Ca-substituted Pbca ZrO2 (antipolar orthorhombic), Ca/(all cations) = 3.12%, compensating O vacancy site fraction = 1.56%, clamped to the polar phase's (001) plane at -1% biaxial strain, in its own lowest orientation, one quasi-random Zr31CaO63 cell / DFT-LDA (remark: not checked against measurements) / shortest edge of the pseudocubic cell 4.970 Å / middle edge of the pseudocubic cell 5.080 Å / longest edge of the pseudocubic cell 5.162 Å
InGaZnO4 (amorphous), Zn atom (bonded to 4 O; 2.83 Å from the defect) at an O vacancy (charge 0; the missing O was bonded to 1 In and 3 Zn; nearest metals Zn at 1.6 Å, In at 1.7 Å, Zn at 1.8 Å, Zn at 2.8 Å and Zn at 3.3 Å) / HSE06 on r²SCAN geometries (remark: such values missed their lab check; a learned potential made the glass; includes a lasting rearrangement of the glass) / quadrupole coupling C_Q of ⁶⁷Zn -18.4 MHz
amorphous SiO2 surface with an OH density of 4.1 nm⁻², reaction [C4H10O3P]* + Ru(tmm)(CO)3 → [C4H10O3P]Ru(tmm)(CO)2* + CO (Ru(tmm)(CO)3 = tricarbonyl(trimethylenemethane)ruthenium) at a full inhibitor layer of butylphosphonic acid (bound by BuPO3H2 + OH* → PC4H10O3* + H2O; 3.4 per nm²), 1.45 nm² cell, gas at 10 Pa / transition-state theory on r²SCAN+rVV10 (remark: not checked against measurements; an unconfirmed saddle; one patch of a glass that a learned potential made; the slab has a lower form; with estimated vibrations) / Arrhenius activation energy of the reaction from the adsorbed state (250 °C) 1.78 eV / log10 of the prefactor of the reaction from the adsorbed state in s⁻¹ (250 °C) 11.9 / log10 of the rate constant of the reaction from the adsorbed state in s⁻¹ (250 °C) -5.2 / log10 of the reverse rate constant in s⁻¹ (250 °C) 7.3 / log10 of the reaction probability per collision (250 °C) -17.5
CF adsorbed on single-layer MoS2 without a substrate, coverage 0.72 per nm², intact / HSE06-D3//r²SCAN+rVV10 (remark: not checked against measurements) / adsorption energy (negative if bound) -0.49 eV
an isolated pair of neutral Be and Se atoms, lowest electronic state found, relative to the separate atoms / scalar-relativistic CCSD(T) (remark: not checked against measurements) / interaction energy (1.4 Å apart) 2.199 eV / interaction energy (1.5 Å apart) -0.103 eV / interaction energy (1.6 Å apart) -1.496 eV
fluorinated monoclinic HfO2(-111), with 18.3 F per nm², reaction Hf* + F* + H2(g) → HfH* + HF(g) at a top Hf atom (originally bonded to already come out onto the surface, 6.3 Å from its site, and has 6 F), in a rebuilt form of the surface, 1.31 nm² cell / RPBE//r²SCAN+rVV10 (remark: not checked against measurements; the surface has many rebuilt forms, and lower ones may exist; the surface is metastable, as it has a lower form) / reaction energy of the ligand's uptake 2.81 eV
CH2CHCHCCH2 adsorbed on Si-terminated PtSi(011) (axes b < a < c) / RPBE//rev-vdW-DF2 (remark: the same calculation in rev-vdW-DF2 missed its lab check on binding energies) / harmonic free energy of adsorption at 10 Pa (200 °C) -0.53 eV / harmonic free energy of adsorption at 10 Pa (300 °C) -0.24 eV / harmonic free energy of adsorption at 10 Pa (400 °C) 0.05 eV
freestanding (110)-oriented monoclinic ZrO2 (P21/c) thin film with a thickness of 8 cation layers, with 2 H2O taken up on each face per 39 Å² cell / LDA on r²SCAN+rVV10 geometries (remark: not checked against measurements) / energy relative to the bulk monoclinic (P21/c) phase and free H2O at 0 K 10.6 meV per cation
oxygen vacancy in amorphous In–Ga–Zn–O (In:Ga:Zn = 2:1:3), mean over O sites bonded to 1 In + 3 Zn / r²SCAN (remark: a learned potential made the glass; not checked against measurements) / energy relative to the average O site (charge +2) -0.10 eV
intermediate of the gas-phase silylation Mo(CH2CHCH2)Cp(CO)2 + Si2H6 → Mo(SiH3)Cp(CO)2 + SiH3CH2CHCH2, singlet, whose only reacting bonds are the old Mo-C and the new Mo-Si, off the path / r²SCAN-D4//ωB97X-D3(BJ) (remark: not checked against measurements) / enthalpy at 298 K relative to the separated reactants 84.8 kJ/mol
anatase (TiO2), Mn_Ti defect, in its lowest form at each charge / HSE (remark: the supercell may bias an open shell's anisotropy; a doubtful electronic state; not checked against measurements) / transition level above the valence band top at a hydrostatic volume change of -1.5% (-1/-2) 3.286 eV / transition level above the valence band top at -1% strain under uniaxial stress along [100] (-1/-2) 3.226 eV
ring opening of adsorbed cyclo[C(C)CCHCHCH] to CCHCHCHCC* on Rh(211) / harmonic transition-state theory on RPBE//rev-vdW-DF2 / log10 of the forward rate constant in s⁻¹ (200 °C) 6.0 / log10 of the forward rate constant in s⁻¹ (300 °C) 7.3 / log10 of the forward rate constant in s⁻¹ (400 °C) 8.3 / log10 of the backward rate constant in s⁻¹ (300 °C) 2.3
Ir2Si-terminated MnP-type IrSi(101) / 7 atomic planes of N-terminated rock-salt TiN(111) / Ir2Si-terminated MnP-type IrSi(101) junction, listed from the bottom up, matched at 4:14:4 surface cells, strained by up to 1.5%, each crystal's close-packed rows turned from the last one's by 9° then 9°, the two leads aligned / GGA-PBEsol (remark: the same calculation in r2SCAN missed its lab check; an idealized interface) / work of adhesion (between the lower IrSi and the TiN) 2.42 J/m² / work of adhesion (between the TiN and the upper IrSi) 2.38 J/m²
oxygen vacancy in amorphous In–Ga–Zn–O (In:Ga:Zn = 1:2:1), 171-atom sample no. 6 / HSE (remark: a learned potential made the glass; not checked against measurements) / long-range migration barrier from the deepest site (charge +2) 1.43 eV
aqueous [Cr(NH2OH)(H2O)5]³⁺, octahedral, quartet, ligand bound by 1 O on N, protonated at amine N; ligand, in any protonation state: hydroxylamine / ωB97M-V/SMD//B3LYP-D4 with no outer waters / Wiberg bond order from Cr to the ligand's O on N 0.57 / lowest Wiberg bond order from Cr to water 0.30 / highest Wiberg bond order from Cr to water 0.35
zincblende Si0.5Ge0.5, nearest-neighbor O_i–F_i pair, an ordered alloy, charge +1, atom: Si with 1 O at 1.61 Å, 1 F at 1.67 Å and 2 Ge at 2.35 Å, 1.6 Å from the defect / PBEsol ΔSCF on r²SCAN geometries (remark: such values missed their lab check; one k-point can split like atoms by about 0.3 eV; the frozen core may make Si's shifts 10 to 20% too large) / core-level Si 2p binding-energy shift (relative to the perfect crystal) 1.57 eV
amorphous 1:1:4 indium-gallium-zinc oxide, In atom (with a share of the trapped electrons; neighbours O at 2.08, 2.15, 2.24, 2.41 and 2.48 Å; nearest metal Ga at 2.58 Å; 1.77 Å from the defect) at an O vacancy holding one H (charge -1; as H on metal; the missing O was bonded to 1 In and 3 Zn; nearest metals Ga at 1.5 Å, In at 1.8 Å, Zn at 2.5 Å, Zn at 2.6 Å and Zn at 3.3 Å) / r²SCAN (remark: not checked against measurements; a learned potential made the glass; metals trap two of the electrons, and in HSE06 such forms are almost never as stable as charge +1; without the cell's charged background, about 0.2 eV higher per unit of positive charge; with the core hole its sign may differ) / initial-state In 1s binding-energy shift (relative to its element's mean in the defect-free film) -0.22 eV / initial-state In 1s binding-energy shift (relative to the same atom without the defect) -0.03 eV
the reaction cyclo[CH(O)CH2CHCHCHCHCH2CH]* + O* → cyclo[C(O)CH2CHCHCHCHCH2CH]* + OH* on Cu(111) / rev-vdW-DF2 / C-H distance in the transition state (breaking bond) 1.32 Å / H-O distance in the transition state (forming bond) 1.29 Å / magnitude of the transition state's imaginary frequency (rigid slab) 1493 cm-1 / net Bader charge on the adsorbate in the transition state -1.35 e / zero-point correction to the forward barrier -0.16 eV
clean Mo(110) surface, reaction MoCl5 → MoCl4* + Cl* at a full inhibitor layer of trichloro(propyl)silane (bound by Si(nPr)Cl3 → SiC3H7* + 3 Cl*; 2.0 per nm²), less one molecule per cell,, 1.54 nm² cell, gas at 10 Pa / transition-state theory on optB88-vdW//r²SCAN+rVV10 (remark: not checked against measurements; an unconfirmed saddle; the inhibitors move aside, over an unknown barrier; the product can fall back, so it assumes a further step that takes 1 s; the reference layer relaxed to a lower form; with estimated vibrations) / log10 of the net rate per site in s⁻¹, ignoring competing reactions (250 °C) 3.0 / log10 of the net rate per site in s⁻¹, ignoring competing reactions (400 °C) 2.3 / log10 of the net rate per site in s⁻¹, ignoring competing reactions (550 °C) 1.9
Ta substituting for Ru at the Σ3 (112)[1-10] symmetric tilt grain boundary in CsCl-type RuAl, 1.15 solute atoms per nm² / LAK + Landauer transport (remark: the same calculation in r2SCAN missed its lab check on pure metals' clean boundaries; may not be converged) / specific resistance added to the clean boundary's 0.226 fΩ m² / specific resistance 0.923 fΩ m² / mean electron reflection probability 55.7 % / Landauer conductance per area 0.6038 ×10¹⁵ S/m²
GaN, P_N defect, charge 0, C3v symmetry, local vibrational mode: the 2nd highest of 2, degenerate, in a phonon gap / PBEsol at r²SCAN's lattice (remark: its lab check passed, but had no case like this) / harmonic wavenumber 464 cm-1
the reaction cyclo[C(CC)CHCH(O)CHCH]* → CHCHCH(O)CHCCC* on Ru(10-11) / r²SCAN+rVV10//rev-vdW-DF2 (remark: not checked against measurements) / reaction energy (each species adsorbed separately) 0.35 eV
Ru(acac)3 adsorbed on β-Si3N4(0001) with 6.0 NH2 and 6.0 NH per nm², coverage 0.67 per nm², intact / r²SCAN+rVV10 / shortest hydrogen bond (N-H···O, from the surface's H to the acceptor) 2.16 Å / largest change in Ru-O bond length on adsorption 0.026 Å / largest change in C-O bond length on adsorption 0.016 Å / largest change in C-C bond length on adsorption 0.014 Å
yttrium-doped ZrO2, monoclinic P21/c polymorph, 6.25% cation-site substitution, 1.56% of O sites vacant as compensation, clamped to the polar phase's (001) plane at +1% biaxial strain, in its own lowest orientation, one quasi-random Zr30Y2O63 cell / r²SCAN+rVV10 (remark: not checked against measurements) / mean static permittivity (at fixed strain) 20.0 / static permittivity normal to the film (at fixed strain, with its long axis along the film's normal and its twofold axis in the film's plane) 16.8 / mean optical permittivity 4.81 / lowest principal static permittivity (at fixed strain) 16.5 / middle principal static permittivity (at fixed strain) 21.4 / highest principal static permittivity (at fixed strain) 22.0
BaCuSn2 (Cmcm), r2SCAN structure, axes c < a < b / LAK / product ρλ of resistivity and mean free path (constant mean free path, along a) 16.2 ×10⁻¹⁶ Ω m² / product ρλ of resistivity and mean free path (constant mean free path, along b) 43.6 ×10⁻¹⁶ Ω m² / product ρλ of resistivity and mean free path (constant mean free path, along c) 15.5 ×10⁻¹⁶ Ω m² / product ρλ of resistivity and mean free path (constant mean free path, from the conductivity's mean over directions) 20.1 ×10⁻¹⁶ Ω m²
substitutional N at the O site in a-InGaZnO with In:Ga:Zn = 1:4:1, at an O site originally bonded to Ga at 1.85 Å, Ga at 1.91 Å, Ga at 2.01 Å, Fermi level at the conduction band minimum, against ½N2 and ½O2 / HISS (remark: a learned potential made the glass; not checked against measurements, and a related check on crystals missed; a single hole may be bound too weakly; one site in one model) / formation energy (charge 0) 4.47 eV
zinc-blende InP (F-43m), Si migration by the vacancy mechanism, path: the lowest for long-range travel, on In's site, paired with a vacancy of In, charge -2 / r²SCAN (remark: this method missed its lab check) / migration barrier at a hydrostatic volume change of -1.5% 2.931 eV / migration barrier at a hydrostatic volume change of +1.5% 2.967 eV / migration barrier at -2% biaxial strain in the (001) plane in the most favourable orientation 2.705 eV / migration barrier at +2% biaxial strain in the (001) plane in the most favourable orientation 2.822 eV / migration barrier at -1% strain under uniaxial stress along [110] in the most favourable orientation 2.888 eV / migration barrier at +1% strain under uniaxial stress along [110] in the most favourable orientation 2.946 eV
electron-induced dipolar dissociation of gaseous GaFBr into F⁻ and GaBr⁺ / PBE0-D3(BJ)//ωB97X-D3(BJ) (remark: not checked against measurements) / thermochemical threshold energy at 0 K 9.41 eV
the aqueous cleavage of the Si-N bond of Si(OH)3-NH2 (a cluster model of silicon nitride) by acid hydrolysis with H3O⁺, 3 further explicit waters, etchant at 1 mol/L, associative path / r²SCAN-D4/SMD//B3LYP-D4 (remark: this method missed its lab check; ωB97M-V's Si-N barriers are far below those from measured etch rates) / Gibbs energy barrier at 25 °C (largest rise from the reactants or any minimum reached first) 23.7 kJ/mol / log10 of the Eyring rate per bond in s⁻¹ (25 °C, 1 mol/L of etchant) 8.6
wurtzite AlN with Zn on 8.33% of the cation sites and V on 4.17% of the cation sites, stress-free, one quasi-random Al42Zn4V2N48 cell / DFT-LDA (remark: the same calculation in r2SCAN+rVV10 missed its lab check) / optical permittivity perpendicular to c 5.01 / optical permittivity along c 5.26
Ir (Fm-3m), free-standing 4.04 nm thick (100) film, 21 atomic layers, 300 K, current along [011] / PBEsol + non-self-consistent spin-orbit coupling on rescaled r²SCAN geometries (remark: not checked against measurements; a lower magnetic state may have been missed) / ballistic conductance per width (Fermi level shifted by -0.2 eV) 77.1 G₀/nm / ballistic conductance per width (Fermi level shifted by -0.1 eV) 78.2 G₀/nm / ballistic conductance per width (Fermi level shifted by +0.1 eV) 80.1 G₀/nm / ballistic conductance per width (Fermi level shifted by +0.2 eV) 80.2 G₀/nm
an isolated pair of neutral S and Ni atoms, lowest electronic state found, spin-unrestricted / scalar-relativistic r²SCAN / net number of unpaired spins (0.25 Å apart) 0.00 / net number of unpaired spins (0.3 Å apart) 4 / net number of unpaired spins (0.35 Å apart) 0.00 / net number of unpaired spins (0.4 Å apart) 0.00 / net number of unpaired spins (0.45 Å apart) 0.00 / net number of unpaired spins (0.5 Å apart) 0.00